formula	symmetry	case	theory	remark	result	experiment
Ru→Al substitution (Ru in place of Al) at the Σ3 (112)[1-10] symmetric tilt GB in CsCl-structure NiAl	-	preferred segregation site, areal solute density 1/0.80 nm⁻²	r2SCAN	a lower, rearranged form isn't counted	shortest Ru-Al distance from the solute 2.41 angstrom; shortest Ru-Ni distance from the solute 2.54 angstrom; Bader partial charge of the Ru impurity atom -1.29 e; V_Vor(Ru solute) 12.6 Å^3	-
gaseous Al2Me6	-	-	PBE0-D3(BJ)	-	dipole moment 0.18 D; E(HOMO) -7.48 eV; theoretical HOMO-LUMO energy gap 7.07 eV; ZPE 566.7 kJ mol⁻¹; standard-state entropy at 298 K 510 J/(mol K); strongest IR band position (harmonic) 717 1/cm	-
reaction of the HfO2 model cluster Hf(OH)3-OHf(OH)3 with HF2⁻ and NH4⁺ in water that breaks the Hf–O bond	-	3 additional explicit water molecules, 1 M preassociated etchant, incoming ligand binds to the metal first	ωB97M-V/SMD//B3LYP-D4	this method missed its lab check; the change with temperature is unreliable; the metal has fewer neighbors than in many solids, so may react far more easily than its film; the metal may hold too few waters; ωB97M-V's barriers on metals are below measured ones; forms with a further bridge, which can be much lower, were left out	ΔG‡(80 °C, largest rise from reactants or any earlier minimum, incl. off-path) 88.0 kJ mol⁻¹; decadic logarithm of the Eyring–Polanyi rate per bond in s⁻¹ at 80 °C with the pre-formed etchant complex at 1 mol dm⁻³ -0.1	-
gaseous Ru(Me-amd)2(CO)	-	name: carbonylbis(N,N'-dimethylacetamidinato)ruthenium	binary-encounter-Bethe (BEB) theory on Hartree-Fock orbitals with an ωB97M-V threshold	not checked against measurements; Hartree-Fock's electronic state may differ from DFT's	total electron impact ionisation cross-section at 50 eV 33.6 Å²; total electron impact ionisation cross-section at 70 eV 36.1 Å²; total electron impact ionisation cross-section at 100 eV 35.7 Å²; total electron impact ionisation cross-section at 200 eV 29.0 Å²; total electron impact ionisation cross-section at 500 eV 17.3 Å²; total electron impact ionisation cross-section at 1000 eV 10.6 Å²	-
a-InGaO (In:Ga = 1:1)	-	In atom (bonded to 6 O; 3.06 Å from the defect) at interstitial H (charge -1; as H on metal; nearest metals Ga at 1.5 Å, In at 1.9 Å, In at 3.1 Å, Ga at 3.2 Å and Ga at 3.2 Å)	r2SCAN	such values missed their lab check, which had only other elements; a learned potential made the glass; usually not the lowest form at this charge	¹¹⁵In quadrupolar coupling constant C_Q 293 MHz; quadrupole asymmetry parameter η 0.48	-
a free-standing (001) film of 6 cation layers cut from non-polar orthorhombic (Pbcn) HfO2	-	indexed on a 4.9 × 5.7 × 5.2 Å cell, with 2 H2O taken up on each face per 28 Å² cell	r²SCAN+rVV10	not checked against measurements	mean bond distance from surface O to its 3 nearest-neighbor cations 2.08 angstrom; Bader partial charge averaged over surface oxygen atoms bridging 3 cations -1.33 e; mean cation–OH bond distance for 1-fold coordinated OH at the surface 2.04 angstrom; mean Bader charge q_B of surface OH ligands bound to 1 metal centre -0.67 e; average bond length d_avg between surface OH and its 2 coordinating cations 2.12 angstrom; average Bader charge of surface OH bonded to 2 cations -0.68 e	-
MoO2Cl2 adsorbed on a bare GaAs(110) slab	-	molecular adsorbate, areal density 0.74 nm⁻²	HSE06-D3//r²SCAN+rVV10	the same calculation in r2SCAN+rVV10 missed its lab check	adsorption energy (negative if bound) -1.61 eV	-
bare Pnma-NiSi(010) (b < a, c)	-	reaction RuO4 → RuO3* + O*, A = 1.13 nm² per cell	rev-vdW-DF2//r²SCAN+rVV10	r2SCAN+rVV10 missed its lab check on barriers; a higher saddle may lie on the way; a structure isn't fully relaxed; other bonds change too; the slab has a lower form	E_TS − E(separated reactants) -6.78 eV; largest barrier from a minimum on the path itself 0.02 eV	-
InGaZnO4	P2/m	interstitial H, with its cations ordered, in its lowest form at each charge	DD-r²SCAN	not checked against measurements	relaxation volume at charge +1, Fermi level at the top of the valence band 5.6 Å^3; relaxation volume (charge state +1, electron reservoir at the CBM) 9.3 Å^3; change in formation energy per unit tensile biaxial strain in the (001) plane for charge state +1 with the Fermi level at the valence band maximum 63 meV/%; rate of change of formation energy with axial tensile strain, stress applied along [100] only, charge +1, electron chemical potential at the valence band maximum 0 meV/%	-
the gas-phase dissociation BH3(SMe2) → BH2(SMe2) + H	-	-	CCSD(T)//ωB97X-D3(BJ)	not checked against measurements	bond dissociation energy at 0 K 4.03 eV	-
a-InZnO (In:Zn = 1:3)	-	no defects introduced	r2SCAN	such values missed their lab check, which had only other elements; a learned potential made the glass	average magnitude of the ¹¹⁵In quadrupole coupling constant C_Q (mean of 4 melt-quenched structures) 188 MHz; mean absolute C_Q(¹¹⁵In), min. of 4 quenched samples 179 MHz; upper end of the range of mean ¹¹⁵In C_Q magnitudes across 4 quenched samples 200 MHz; scatter (1σ) of the mean size of the quadrupole coupling C_Q of ¹¹⁵In (over 4 quenched samples) 9 MHz	-
Ti5Si3	P63/mcm	(10-11) surface, outer planes as cut: Ti/Si/Ti2/Si at depths of 0.0/0.1/0.7/1.2 Å	RPBE//rev-vdW-DF2	not checked against measurements	work function 3.54 eV	Ti5Si3 (P63/mcm): work function 3.71 eV
perovskite-type CdHfO3	-	R3c phase, no external stress, a ≤ b ≤ c in pseudocubic notation	LDA	this method missed its lab check	lattice parameter a 3.955 angstrom; unit-cell edge length b 3.955 angstrom; unit cell parameter c 3.956 angstrom; V_cell/Z 61.73 Å^3	-
the gas-phase dissociative ionization e⁻ + SiHFClBr → SiFClBr⁺ + H + 2 e⁻	-	-	B2GP-PLYP-D3(BJ)//ωB97X-D3(BJ)	not checked against measurements	E_th (thermochemical, 0 K) 11.86 eV	-
interstitial C near the SiO2/4H-SiC interfaces on both polar faces	-	1.0 Å into the amorphous SiO2 from interface 1, the Si face, (0001), of 4H-SiC against SiO2, bonded to 1 H + 1 O + 1 Si at charge +2, bonded to 1 O + 3 Si at charge -2, Fermi level at the VBM of 4H-SiC, against graphite	HISS	one site in one model; includes a wider rearrangement of the stack; not checked against measurements	ΔE_f, charge state -1 7.82 eV	-
gaseous trimethoxy(methyl)silane (SiMe(OMe)3)	-	C atom (bonded to 3 H and Si), free molecule	r²SCAN on r²SCAN+rVV10 geometries	-	C Bader charge (ground state) -0.68 e; final-state Bader charge of C, including the core-hole charge -1.38 e	-
uncoated TiN(100) substrate	-	ordered monolayer of the thiol C12H10S (R-SH → RS* + ½ H2, R = biphenyl-4-yl), surface density 3.2 molecules per nm², 2 in each cell	rev-vdW-DF2	this kind of calculation missed its lab check; such tilts were far too large	average chain tilt angle with respect to the surface normal 49 °	-
diamond cubic Si	Fd-3m, no. 227	N_Si-Bi_Si, net charge 0 e	r2SCAN	such values missed their lab check; one k-point can split like atoms by about 0.3 eV; the frozen core may make Si's shifts 10 to 20% too large	initial-state Si 2p core-level shift (CLS) in binding energy vs. pristine bulk, mean over 3 atoms 2.4 Å from the defect centre 0.88 eV; initial-state Si 2p core-level shift (CLS) in binding energy vs. pristine bulk, mean over 3 atoms 3.5 Å from the defect centre -0.04 eV; initial-state Si 2p core-level shift (CLS) in binding energy vs. pristine bulk, mean over 6 atoms 3.7 Å from the defect centre 0.17 eV; initial-state Si 2p core-level shift (CLS) in binding energy vs. pristine bulk, mean over 3 atoms 4.4 Å from the defect centre -0.12 eV	-
gas-phase dissociation Ta(NtBu)(NH2)2 → Ta(NH2)2 + NtBu	-	-	PBE0-D3(BJ)//ωB97X-D3(BJ)	not checked against measurements	bond dissociation energy at 0 K 5.99 eV	-
bare W(110)	-	reaction Mo(C6H6)2 → Mo(C6H6)* + C6H6* at a full inhibitor layer of acetic acid (bound by AcOH → C2H3O2* + ½ H2; 7.4 per nm²), less one molecule per cell,, 1.48 nm² cell, gas at 10 Pa	transition-state theory on rev-vdW-DF2//r²SCAN+rVV10	not checked against measurements; a lower path may exist; a structure isn't fully relaxed; a surface atom is drawn up, over an unknown barrier; from a constrained structure, not a true saddle; the final products' energy is unknown; the inhibitors move aside, over an unknown barrier; with estimated vibrations	log10 of the net rate per site in s⁻¹ at 150 °C, ignoring competing reactions -100.1; log10 of the net rate per site in s⁻¹ at 250 °C, ignoring competing reactions -81.2; log10 of the net rate per site in s⁻¹ at 350 °C, ignoring competing reactions -68.4	-
amorphous Si3N4 with 4.3 NH2 and 4.3 NH per 100 Å² of surface	-	TiCl4 adsorbed on a full inhibitor layer of acetylacetone (enol) (bound by Hacac + NH2* → C5H7O2* + NH3; 3.4 per nm²), 1.16 nm² surface unit cell, gas-phase pressure of 10 Pa	transition-state theory on rev-vdW-DF2//r²SCAN+rVV10	not checked against measurements; one patch of a glass that a learned potential made; the slab has a lower form; with estimated vibrations	log10 θ_eq of the intact molecule at 250 °C, neglecting reactions -5.1	-
*CCH2CHC → *CCHCHC + *H over Ru(0001)	-	-	rev-vdW-DF2	this method missed its lab check	forward barrier E_a,fwd, referenced to the adsorbed reactant 0.36 eV	-
wurtzite AlN	-	Vac_Al defect, overall spin moment 2 μB when the defect charge is -1, 1 μB when it is -2	HISS	this method missed its lab check	transition level ε(-/2-) measured from the VBM 2.90 eV; transition level ε(-/2-) measured down from the CBM 3.71 eV	-
reaction 2 RuH2(PF3)4(g) + 3 SiHCl3(g) + H2(g) → Ru2Si3(s) + 8 PF3(g) + 9 HCl(g)	-	-	optB88-vdW//rev-vdW-DF2	this method missed its lab check, putting depositions too far uphill	ΔE_elec of reaction 8.58 eV; ΔG_rxn (200 °C, each gas at 1 bar) 0.27 eV; ΔG_rxn (300 °C, each gas at 1 bar) -1.32 eV; ΔG_rxn (400 °C, each gas at 1 bar) -2.90 eV	-
gas-phase reaction MgCp(OSiMe3) → MgCp + OSiMe3	-	-	CCSD(T)//PBE0-D3(BJ)	not checked against measurements	bond dissociation enthalpy at 298 K 496.1 kJ mol⁻¹	-
ruthenium impurity at the Σ5 (310)[001] symmetric tilt boundary in fcc copper	-	solute concentration per unit boundary area: 1.24 nm⁻²	r2SCAN	this method missed its lab check	strongest-binding-site segregation energy, relative to the most stable site in bulk Cu (negative if bound) -0.28 eV	-
the reaction CN* → C* + N* on Ir(111) precovered with 7.8 CH per nm²	-	1.03 nm² cell	harmonic transition-state theory on optB88-vdW//rev-vdW-DF2	the same calculation in rev-vdW-DF2 missed its lab check on clean surfaces' barriers; the barrier may be too high, as the path starts above the reactants' lowest state	log10 of the forward rate coefficient in s⁻¹ at 200 °C -21.8; log10 of the forward rate coefficient in s⁻¹ at 300 °C -15.9; log10 of the forward rate coefficient in s⁻¹ at 400 °C -11.7; common logarithm of the rate constant of the back reaction in s⁻¹ per site, at 300 °C and unit coverages -2.7	-
gaseous In(C5Me5)Me	-	name: methyl(pentamethylcyclopentadienyl)indium	binary-encounter-Bethe (BEB) theory on Hartree-Fock orbitals with an ωB97M-V threshold	not checked against measurements	rate coefficient for ionization by electron impact (Maxwell–Boltzmann distribution, k_BT_e = 2 eV) 2.3e-15 m³/s; rate coefficient for ionization by electron impact (Maxwell–Boltzmann distribution, k_BT_e = 3 eV) 1.1e-14 m³/s; rate coefficient for ionization by electron impact (Maxwell–Boltzmann distribution, k_BT_e = 5 eV) 5.3e-14 m³/s; rate coefficient for ionization by electron impact (Maxwell–Boltzmann distribution, k_BT_e = 10 eV) 2.4e-13 m³/s	-
bare RuAl (110) substrate	-	surface Ru atom (bonded to H, 6 Al and 4 Ru; level with the adsorbate-free surface's top heavy atom; one of 2 alike) beside intact adsorbed ZrCp(NMe2)3, surface coverage 1.00 nm⁻²	PBEsol ΔSCF on r²SCAN+rVV10 geometries	its lab check passed, but had no case like this	ΔE_B(Ru 3d5/2) relative to the substrate line -0.12 eV	-
2H-WS2	P63/mmc	interstitial C	HSE06	a lower state may be missing; this method missed its lab check on levels	zero-phonon line energy E_ZPL for capture of an electron by the defect with charge 0 0.90 eV; E_rel (e⁻ capture at q = 0) 0.50 eV; avg. phonon energy (e⁻ capture at q = 0) 28 meV; lower-bound Huang-Rhys factor for capture of an electron by the defect with charge 0 17.8; configuration-coordinate crossing-point barrier for electron capture by the 0 charge state 0.08 eV; peak photon energy emitted if electron capture by the 0 charge state is radiative 0.40 eV	-
gas-phase dissociative ionization e⁻ + HfMeF3 → HfF3⁺ + CH3 + 2 e⁻	-	-	PBE0-D3(BJ)//ωB97X-D3(BJ)	not checked against measurements	E_th (thermochemical, 0 K) 11.42 eV	-
bare InP (110) substrate	-	C atom (in C3H9Si; bonded to 3 H and Si; one of 3 alike) of the adsorbed product of the step SiMe3(NMe2) → SiMe3* + NMe2*, surface coverage 0.68 nm⁻²	r²SCAN ΔSCF on r²SCAN+rVV10 geometries	its lab check passed, but had no case like this; the product may have lower forms	C 1s XPS peak position on a binding-energy scale zeroed at the adsorbate-free surface's vacuum level and calibrated with one measured line 288.87 eV	-